Calculated properties

MoSi4Ti (C2/m, No. 12) by DFT (r2SCAN) => volume 14.2 Å³/atom
Cu2S3SiTeZn (Cm, No. 8), (010) surface plane, 3.8 Å slab by hybrid DFT (HSE06) => electron affinity 3.35 eV
CaNi4O8 (R-3m, No. 166), substitutional antimony on the nickel site (site 2 of 2), 1 out of 8 by DFT-LDA => density of states within about 0.4 eV of the Fermi level 0.552 states/eV per atom, spin polarisation near the Fermi level 38.37 %, net spin moment of the cell 4.733 μB, largest spin moment on one atom 1.345 μB
B2Mn2Zr (I4/mmm, No. 139) by SevenNet-0 (machine-learned potential) => elastic constant C44 102.6 GPa, Poisson's ratio (Hill average) 0.365
Be2Cl3I (Cm, No. 8) by HSE06+D3 => computed widest gap near the Fermi level 6.563 eV, computed gap between filled and empty levels 6.563 eV
CrIn2O6Sc (R3, No. 146), substitutional tin on the chromium site, 1 out of 4 by DFT (PBEsol) (remark: doubtful: the moment doesn't fit the electron count, so bands are partly filled on this k-mesh) => net spin moment of the cell 9.034 μB, largest spin moment on one atom 2.506 μB
LaAg3Zn2 (P63/mmc) by r²SCAN+SOC (remark: doubtful: it includes the strain energy of another functional's geometry) => formation energy -0.22 eV/atom
GeOSe2Sr (P212121, No. 19), substitutional lanthanum on the strontium site, 1 out of 8 by SevenNet-l3i5 (machine-learned potential) => substitution energy -0.90 eV
AuCo2Cu2Hf3 (Ama2, No. 40) by DFT (PBEsol) => formation energy -0.35 eV/atom
In4Te2SeS (R3m), P substituting for Te (site 2 of 2), 1 in 8 by r²SCAN+D4 => substitution energy 1.33 eV
AgF5HSb (I4mm, No. 107) by WC (remark: doubtful: it includes the strain energy of another functional's geometry) => energy of mixing from AgSbF6 and AgSbH6 in the Fm-3m structure -52.67 meV/atom
Al3PdSc3Si2 (P-62m, No. 189), (10-10) surface plane, 11.4 Å slab by r²SCAN+D3(BJ) => density of states within about 0.2 eV of the Fermi level 0.275 states/eV per atom
Pd3AuTe8 (C2/m), Cu substituting for Au, 1 in 4 by hybrid DFT (HSE06) => density of states within about 0.4 eV of the Fermi level 0.396 states/eV per atom
Cu2Se2SnTe2Zn (Fmm2, No. 42), substitutional cobalt on the copper site, 1 out of 8 by DFT (PBEsol) => density of states within about 0.4 eV of the Fermi level 0.237 states/eV per atom, spin polarisation near the Fermi level -18.87 %, net spin moment of the cell 2.111 μB, largest spin moment on one atom 1.626 μB
Bi2La3Te (Immm, No. 71), neutral bismuth-on-tellurium antisite, relative to the pure elements, supercell of 30 atoms by PET-OMAD-S (machine-learned potential) => formation energy 1.24 eV
Cu3NbS2Te2 (Cmm2), Bi substituting for Te, 1 in 8 by DFT-LDA (remark: doubtful: it includes the strain energy of another functional's geometry) => substitution energy 1.71 eV
Ag3Hf2Pd (P4mm, No. 99), neutral silver-on-hafnium antisite (next to 9 Ag and 1 Pd), 24-atom simulation cell by DFT (r2SCAN) => density of states within about 0.4 eV of the Fermi level 0.388 states/eV per atom
N6Y5Zr (C2/m, No. 12), substitutional oxygen on the nitrogen site (site 1 of 2), 1 out of 18 by DFT (PBEsol) => substitution energy -2.63 eV
Al4Pt3Rh (Im-3m, No. 229) by SOGGA (remark: doubtful: the cell and its end members may not have kept one structure) => energy of mixing from RhAl and PtAl in the Pm-3m structure 15.60 meV/atom
As4Ga2In3Sb (Cm, No. 8), (010) surface plane, 6.4 Å slab by hybrid DFT (HSE06) => computed band gap 0.89 eV
Zn7Ga3 (P-1), neutral Zn vacancy (site 3 of 4), 30-atom cell by DFT (PBEsol) => density of states within about 0.4 eV of the Fermi level 0.282 states/eV per atom
Au2Cu2Sn (I4mm, No. 107), substitutional cadmium on the gold site (10-fold site), 1 out of 10 by HSE12 => density of states within about 0.4 eV of the Fermi level 0.232 states/eV per atom
As2NiY2 (P63/mmc, No. 194) by r²SCAN+rVV10 => density of states within about 0.2 eV of the Fermi level 0.244 states/eV per atom
Ag2CdMg5Y8 (I4/mmm, No. 139) by DFT (r2SCAN) => density 4.569 g/cm³, mean distance to the nearest neighbour 3.225 Å, lattice constant a 5.296 Å, lattice constant c 30.08 Å, mean distance from Mg to its 8 nearest neighbours 3.279 Å, mean distance from Cd to its 8 nearest neighbours 3.263 Å